Calculated properties

| formula | space group | functional | result | experiment |
|---|---|---|---|---|
| CuAlSiSe4 | I-4 | r2SCAN+rVV10 | density 4.52 g/cm³; energy above competing phases 1 meV/atom; cohesive energy 3.99 eV/atom | CuAlSiSe4 (tetragonal): density = 4.23 g/cm³ |
| LaMgAlS4 | Ama2 | r2SCAN | density 3.29 g/cm³; energy above competing phases 33 meV/atom; cohesive energy 4.83 eV/atom | - |
| ZnPoO3 | P4mm | r2SCAN+D4 | density 8.24 g/cm³ | - |
| SrSmThAl6 | P6mm | r2SCAN | density 4.69 g/cm³; states at Fermi level 0.337 per eV per atom | - |
| BaLuSb | I4/mmm | r2SCAN+rVV10 | density 7.01 g/cm³; energy above competing phases 51 meV/atom; cohesive energy 4.16 eV/atom; states at Fermi level 0.64 per eV per atom | - |
| Ni3Ga4 | P4/mmm | r2SCAN | density 8.22 g/cm³; energy above competing phases 70 meV/atom; cohesive energy 3.97 eV/atom; states at Fermi level 0.42 per eV per atom | - |
| LiPb2Se6 | I4/mcm | r2SCAN+rVV10 | density 6.64 g/cm³; cohesive energy 3.14 eV/atom; states at Fermi level 0.464 per eV per atom | - |
| ReMn2Ni3 | P4/mmm | PBE | density 10.76 g/cm³; energy above competing phases 51 meV/atom; cohesive energy 5.07 eV/atom; states at Fermi level 0.38 per eV per atom | - |
| Ba2Mg(BO3)2 | R-3m | r2SCAN | density 5.05 g/cm³; energy above competing phases -32 meV/atom; cohesive energy 6.22 eV/atom | - |
| Mg(BF4)2 | P-3m1 | r2SCAN | density 2.57 g/cm³; energy above competing phases -42 meV/atom; cohesive energy 5.21 eV/atom | - |
| YCuOSe | P4/nmm | r2SCAN+rVV10 | density 6.36 g/cm³; energy above competing phases 10 meV/atom; cohesive energy 5.71 eV/atom | - |
| LaMg3 | Fm-3m | PBE | density 3.32 g/cm³; energy above competing phases -27 meV/atom; cohesive energy 2.32 eV/atom; states at Fermi level 0.54 per eV per atom | - |
| PdRhTe2 | P-3m1 | BEEF-vdW | density 8.85 g/cm³; states at Fermi level 0.61 per eV per atom | - |
| BaNi2B2C | I4/mmm | r2SCAN | density 6.32 g/cm³; cohesive energy 5.31 eV/atom; states at Fermi level 0.29 per eV per atom | - |
| BaCu2 | Fd-3m | PBE | density 6.76 g/cm³; energy above competing phases 190 meV/atom; cohesive energy 2.85 eV/atom; states at Fermi level 0.32 per eV per atom | - |
| Tl3AsSe3 | R3m | r2SCAN | density 7.28 g/cm³; energy above competing phases 7 meV/atom; cohesive energy 2.77 eV/atom | density = 7.83 g/cm³ |